Calculated properties

Ru2Si (space group Pnma, No. 62) | r²SCAN | density 9.81 g/cm³ | energy above competing phases 40 meV/atom | cohesive energy 6.14 eV/atom | states at Fermi level 0.73 per eV per atom [expt.: density 9.75 g/cm³ (orthorhombic)]